Crystal	Symmetry	Case	Theory	Remark	Result
gas-phase EI fragmentation TeOCl2 + e⁻ → [TeOCl]⁺ + Cl + 2e⁻	-	-	ωB97M-V//ωB97X-D3(BJ)	not checked against measurements	thermochemical reaction threshold ΔE(0 K) 11.80 eV
non-crystalline In–Ga–Zn oxide with [In]:[Ga]:[Zn] = 5:1:6	-	O atom (bonded to 4 Zn; 2.91 Å from the defect) at an O vacancy holding one H (charge -1; as H on metal; the missing O was bonded to 2 In and 2 Zn; nearest metals In at 1.6 Å, In at 1.9 Å, In at 2.5 Å, Zn at 2.5 Å and Zn at 2.8 Å)	r2SCAN meta-GGA	such values missed their lab check; a learned potential made the glass; it may ionize in a larger cell; metals trap two of the electrons, and in HSE06 such forms are almost never as stable as charge +1; includes a lasting rearrangement of the glass	¹⁷O C_Q -1.27 MHz; EFG tensor asymmetry 0.48
reaction Ir(acac)(CO)2* → Ir(acac)(CO)* + CO* on Ir(111) precovered with 1.2 acac per nm²	-	1.61 nm² cell, acac: acetylacetonate	harmonic transition-state theory on r²SCAN+rVV10//rev-vdW-DF2	the same calculation in rev-vdW-DF2 missed its lab check on clean surfaces' barriers; may be too fast, as any rise to the separated fragments isn't counted	base-10 logarithm of the forward reaction rate constant in s⁻¹ at 200 °C 8.1; base-10 logarithm of the forward reaction rate constant in s⁻¹ at 300 °C 9.1; base-10 logarithm of the forward reaction rate constant in s⁻¹ at 400 °C 9.8; log10(reaction probability per collision from the gas) at 300 °C, site blocking by the layer ignored 0.0
TiN	Fm-3m	interstitial O, under 1 bar each of H2O and H2, if no compound forms	PBEsol on rescaled r²SCAN geometries	not checked against measurements	log10 of the oxygen solubility (atoms per host atom) at 100 °C -66.1; log10 of the oxygen solubility (atoms per host atom) at 400 °C -37.8; log10 of the oxygen solubility (atoms per host atom) at 800 °C -24.5
MoP	No. 187	freestanding 0.65-nm-thick (11-20)-oriented thin film, conduction along [0001] at 300 K, 4 atomic planes thick	PBEsol + non-self-consistent spin-orbit coupling on rescaled r²SCAN geometries	not checked against measurements	ballistic electrical conductance per unit width with a rigid -0.2 eV shift of the Fermi level 6.90 G₀/nm; ballistic electrical conductance per unit width with a rigid -0.1 eV shift of the Fermi level 5.96 G₀/nm; ballistic electrical conductance per unit width with a rigid +0.1 eV shift of the Fermi level 5.37 G₀/nm; ballistic electrical conductance per unit width with a rigid +0.2 eV shift of the Fermi level 5.39 G₀/nm
O diffusion into the Al/Rh-terminated RhAl(110) surface	-	O coverage 5.3 nm⁻² (4 per cell), least strongly bound atom, lowest-energy adsorption site → lowest-energy subsurface site (depth ≤ 2.15 Å), others stay on the surface	r²SCAN+rVV10 on rescaled rev-vdW-DF2 geometries	not checked against measurements	overall ΔE‡ (no ZPE correction) 2.48 eV
elementary step CH3CNHCH3* + * → CH3CNHCH2* + H* on Ru(10-15)	-	-	harmonic transition-state theory on optB88-vdW//rev-vdW-DF2	the same calculation in rev-vdW-DF2 missed its lab check on barriers	base-10 logarithm of the forward reaction rate constant in s⁻¹ at 200 °C 6.1; base-10 logarithm of the forward reaction rate constant in s⁻¹ at 300 °C 7.1; base-10 logarithm of the forward reaction rate constant in s⁻¹ at 400 °C 7.9; log10(k_rev/s⁻¹) at 300 °C, per site at unit coverages 4.6
4H-SiC	-	nearest-neighbor Ge_Si–H_i pair, 4H polytype, charge 0, spin 1/2, on the quasi-cubic site of Si, about Cs symmetry, nucleus: Si with 4 C at 1.87 to 1.89 Å, 3.97 Å from the atom with the most spin, mean of 2 alike	PBEsol on HSE06 geometries	this charge is never the stable one	atomic spin population (Voronoi partitioning) 0.016 electrons
amorphous InGaZnO4 of low density (5.24 g/cm³)	-	O atom (bonded to 3 In and 1 Zn; 2.67 Å from the defect) at interstitial H (charge -1; as H on metal; nearest metals In at 1.8 Å, In at 1.9 Å, Zn at 2.6 Å, Ga at 2.8 Å and In at 3.4 Å)	r2SCAN meta-GGA	such values missed their lab check; a learned potential made the glass; usually not the lowest form at this charge; includes a lasting rearrangement of the glass	¹⁷O C_Q -2.76 MHz; EFG tensor asymmetry 0.54
isolated neutral S–Te atom pair	-	lowest electronic state found, relative to the separated-atom limit	scalar-relativistic PBE0	not checked against measurements	potential energy of interaction with the atoms 2.2 Å apart -3.684 eV
amorphous HfO2 with 6.7 OH per nm²	-	reaction O-H* + Hf(MeCp)2Me2 → O-Hf(MeCp)2Me* + CH4 (Hf(MeCp)2Me2 = dimethylbis(methylcyclopentadienyl)hafnium) at a full inhibitor layer of aniline (bound by aniline + OH* → C6H6N* + H2O; 4.2 per nm²), less one molecule per cell,, 1.19 nm² cell	ωB97M-V//r²SCAN+rVV10	not checked against measurements; a surface atom is drawn up, over an unknown barrier; one patch of a glass that a learned potential made	adsorbed-product state energy with respect to the isolated reactants -0.46 eV; ΔE, separated reactants → separated products -0.46 eV
isolated neutral Ni–Zn atom pair	-	lowest electronic state found, relative to the separated-atom limit	scalar-relativistic Hartree-Fock	not checked against measurements	potential energy of interaction with the atoms 0.25 Å apart 8795.4 eV; potential energy of interaction with the atoms 0.3 Å apart 5708.2 eV; potential energy of interaction with the atoms 0.35 Å apart 3913.9 eV; potential energy of interaction with the atoms 0.4 Å apart 2629.1 eV; potential energy of interaction with the atoms 0.45 Å apart 1802.5 eV; potential energy of interaction with the atoms 0.5 Å apart 1271.8 eV
a-Si3N4 with an areal density of 4.3 per nm² for NH2 and 4.3 per nm² for NH	-	reaction N-H* + MoO2Cl2 → N-MoO2Cl* + HCl at a full inhibitor layer of benzotriazole (bound by benzotriazole + NH2* → C6H4N3* + NH3; 3.4 per nm²), 1.16 nm² supercell	ωB97M-V//r²SCAN+rVV10	not checked against measurements; its edge-sharing tetrahedra may be unusually reactive; one patch of a glass that a learned potential made; other bonds change too; the slab has a lower form	ΔE, separated reactants → separated products 0.40 eV
OH-terminated amorphous SiO2 (4.1 OH nm⁻²)	-	bis(cyclopentadienyl)dimethylhafnium adsorbed on a full inhibitor layer of (dimethylamino)trimethylsilane (bound by SiMe3(NMe2) + H* → SiC3H9* + C2H7N; 2.8 per nm²), less one molecule per cell,, 1.45 nm² supercell	transition-state theory on HSE06-D3(BJ)//r²SCAN+rVV10	not checked against measurements; one patch of a glass that a learned potential made; the slab has a lower form; with estimated vibrations	Arrhenius activation energy of molecular desorption at 250 °C 0.74 eV; lg(k_des/s⁻¹), molecular desorption, T = 150 °C 8.9; lg(k_des/s⁻¹), molecular desorption, T = 250 °C 10.6; lg(k_des/s⁻¹), molecular desorption, T = 350 °C 11.8
an isolated pair of neutral Y and W atoms	-	lowest electronic state found, spin-unrestricted	scalar-relativistic r²SCAN	-	net unpaired electron count at an internuclear distance of 0.8 Å 1; net unpaired electron count at an internuclear distance of 0.9 Å 1; net unpaired electron count at an internuclear distance of 1 Å 1; net unpaired electron count at an internuclear distance of 1.1 Å 1; net unpaired electron count at an internuclear distance of 1.2 Å 1; net unpaired electron count at an internuclear distance of 1.3 Å 1
aqueous conversion of [TiO(C2H3O2)(H2O)4]⁺ (distorted pentagonal bipyramidal, singlet, ligand bound by 2 carboxyl O) to [TiO(C2H4O2)(OH)(H2O)3]⁺ (octahedral, singlet, ligand bound by 1 carboxyl O, protonated at carboxyl O)	-	balanced by liquid water; ligand, in any protonation state: acetate	LC-ωPBE-D3(BJ)/SMD//B3LYP-D4 with no outer waters	not checked against measurements	standard Gibbs energy difference (products − reactants) at 25 °C 7.2 kJ/mol
the reaction SiHF* → SiF* + H* on Si-terminated NiSi2(111)	-	-	rev-vdW-DF2	this method missed its lab check	transition-state energy relative to the adsorbed reactant 0.42 eV
(Ca, Ti)-codoped w-GaN with Ca on 8.33% and Ti on 8.33% of cation sites	-	(0001)-oriented film at -2% biaxial strain, single Ga40Ca4Ti4N48 special quasirandom structure	r²SCAN+rVV10	-	density (ρ) 5.731 g/cm^3; effective polar phonon frequency for E ⊥ c 552 cm^-1; c-axis effective polar phonon wavenumber 482 cm^-1
reaction MoF2* + H* → MoF* + HF* on Si-terminated tetragonal MoSi2(112)	-	-	harmonic transition-state theory on rev-vdW-DF2	this method missed its lab check on barriers; the surface itself rearranges	log₁₀(k1/s⁻¹), forward step, per site with θ = 1 for each adsorbed reactant, T = 200 °C 8.5; log₁₀(k1/s⁻¹), forward step, per site with θ = 1 for each adsorbed reactant, T = 300 °C 9.4; log₁₀(k1/s⁻¹), forward step, per site with θ = 1 for each adsorbed reactant, T = 400 °C 10.0; log10(k_rev/s⁻¹) at 300 °C, per site at unit coverages 6.2
rutile MgF2	No. 136	Cu_i	r2SCAN meta-GGA	the spin is unsure; a lower state may be missing	Cu site-projected magnetic moment inside the PAW augmentation sphere, defect charge +2 0.76 μB; Cu site-projected magnetic moment inside the PAW augmentation sphere, defect charge 0 0.27 μB
amorphous Al2O3 with 7.2 OH per nm²	-	surface Al atom (bonded to 5 O, and to N of the adsorbate; 1.8 Å below the adsorbate-free surface's top heavy atom) beside intact adsorbed SiH3(NEt2), coverage 0.90 per nm²	HSE06 ΔSCF on r²SCAN+rVV10 geometries	its lab check passed, but had no case like this; one small patch, and a learned potential made the glass; the surface is metastable, as it has a lower form; its calibration, in a metal, may not carry over	Al 2p3/2 BE (vs. E_vac of the adsorbate-free surface, one-point calibration to experiment) 79.86 eV
gaseous Ru(C6H6)⁺	-	cation of: (benzene)ruthenium	ωB97M-V//ωB97X-D3(BJ)	-	GS spin multiplicity 2
Ga-substituted polar orthorhombic Hf0.5Zr0.5O2 with Ga on 6.25% of cation sites and 1.56% of the O sites vacant to compensate it	-	(001)-oriented film at 0% epitaxial strain, biaxial, one Hf15Zr15Ga2O63 special quasirandom structure, uniform switching through the Pbcm phase, oxygen ions passing through the cation planes	HSE06 on r²SCAN+rVV10 geometries	not checked against measurements	switching barrier Eb 174.1 meV per formula unit
solid Fe(C5H5)2	-	molecular crystal, space group P21/c, 2 formula units per primitive cell	rev-vdW-DF2	-	mean Fe-C bond length 2.039 Å; nearest C–H distance between neighboring molecules 2.74 Å; nearest H–H distance between neighbouring molecules 2.30 Å; nearest C–C distance between neighbouring molecules 3.50 Å
the gas-phase dissociative electron attachment e⁻ + W(O)H2 → W(O)H + H⁻	-	-	r²SCAN-D4//ωB97X-D3(BJ)	not checked against measurements	thermochemical reaction threshold ΔE(0 K) 2.60 eV
BF3 on Si(100)-(2×1) with each dimer atom capped by a single F	-	molecularly adsorbed at 0.85 per nm²	RPBE-D3//r²SCAN+rVV10	not checked against measurements	adsorbate binding energy Eb (more negative = stronger binding) -0.04 eV
polar orthorhombic (Pca21) ZrO2 with uncompensated vacancies on 1.56% of the O sites	-	stress-free, Zr32O63 cell	DFT-LDA	not checked against measurements	a 5.213 Å; b-axis lattice parameter 5.016 Å; lattice constant c 5.020 Å
isolated neutral Br–Ba atom pair	-	lowest electronic state found, relative to the separated-atom limit	scalar-relativistic ωB97M-V	not checked against measurements	potential energy of interaction with the atoms 0.7 Å apart 955.5 eV; potential energy of interaction with the atoms 0.8 Å apart 580.5 eV; potential energy of interaction with the atoms 0.9 Å apart 369.4 eV; potential energy of interaction with the atoms 1 Å apart 246.4 eV; potential energy of interaction with the atoms 1.1 Å apart 169.2 eV; potential energy of interaction with the atoms 1.2 Å apart 117.7 eV
*Mo(NH)Br3 → *MoBr3 + *NH on β-Mo2N(001) (Mo/N-terminated)	-	-	rev-vdW-DF2	this method missed its lab check; the program warned about an electronic state; a reactant or product has no intact minimum	transition-state energy relative to the adsorbed reactant 1.07 eV
MoF6* → MoF5* + F* on Mo(110) precovered with 10.7 H/nm²	-	surface cell area 1.12 nm²	harmonic transition-state theory on rev-vdW-DF2	this method missed its lab check on clean surfaces' barriers; the barrier may be too low, as DFT didn't follow the whole path; no saddle was found on the path; may be too fast, as any rise to the separated fragments isn't counted	log10(reaction probability per collision from the gas) at 300 °C, site blocking by the layer ignored 0.0
BaTiO3(001) thin-film capacitor (polar tetragonal P4mm phase) with Ru-terminated RuAl(001) electrodes at zero bias (short circuit)	-	17 cation layers, TiO2-terminated, CsCl-type RuAl strained to match the film, abrupt interfaces, single domain	LDA on r²SCAN+rVV10 geometries	the same calculation in r2SCAN+rVV10 missed its lab check; the electrode is strained by up to 5.9%; carriers spilled into the film in r2SCAN+rVV10, so barriers and fields reflect a pinned band edge, not the interface; includes any change in the interface's bonding	change in electron Schottky barrier height on polarization reversal (P away from minus toward the electrode) 0.60 eV
adsorbed AlFI on Al/Ni-terminated NiAl(110)	-	-	rev-vdW-DF2	-	q_ads (Bader) 0.16 e; work function change upon adsorption at one adsorbate per 0.94 nm² 0.27 eV; maximum harmonic vibrational wavenumber of the adsorbate 536 cm^-1